Ti₄CN₃(110) slab (space group P4/mmm), 10.6 Å film | PBEsol | workfunction 3.20 eV
FeNiB2 (space group Pmn21), (100) surface, 4.6 Å film | PBE (remark: doubtful) | average nearest-neighbour interatomic distance 1.943 Å | film thickness measured between the outermost atomic centers 3.154 Å | shortest interatomic distance 1.817 Å
NiFe (space group R3̄m) | PBE | lattice parameter a 2.519 Å | cell parameter along the c axis 12.39 Å
Ag₂HfWS₆ (space group R3), neutral Li in an interstitial position, 30-atom cell, from the pure elements | PBE | ΔEf -1.80 eV
ordered Zr₀.₅Ti₀.₅Re₂ (space group P6₃mc) | r2SCAN | calculated band gap Eg 0.00 eV
In₂GaP₃(100) slab (space group I4̄m2), 6.1 Å film | PBE+D3(BJ) | electron affinity χ 4.74 eV
VSnSe₄ (space group P2/m), two-dimensional crystal, 1 layer | PBE+D3(BJ) | DOS within ~0.2 eV of EF 0.498 states/eV per atom | spin polarization P close to the Fermi level 60.66 % | max. atomic spin moment ms 0.976 μB
ordered Zr₂In₀.₅Al₀.₅N (space group P6̄m2), neutral Al on the In site, under -2% of biaxial strain in the (0001) plane, 32-atom cell, from the pure elements | PBEsol | ΔEf 0.04 eV
ordered In₀.₅Al₀.₂₅Ga₀.₂₅As₀.₇₅Sb₀.₂₅ (space group Pmm2) | PBEsol | formation energy -0.22 eV per atom
MoTe₂ (space group P2₁/m), two-dimensional crystal, 1 layer | PBE+D3(BJ) | average nearest-neighbour interatomic distance 2.730 Å | out-of-plane distance between the outermost atoms 4.139 Å | lattice parameter a 3.374 Å | cell parameter along the b axis 6.353 Å
Te5Se (space group P2), (100) surface, 11.6 Å film | PBE+D3 | electron affinity χ 4.64 eV
WSiC2 (space group P3m1), neutral W vacancy (site 2 of 2), 32-atom cell | PBEsol | mean radial displacement of the defect's first coordination shell (positive outward) 0.098 Å | greatest distance moved by any host atom 0.161 Å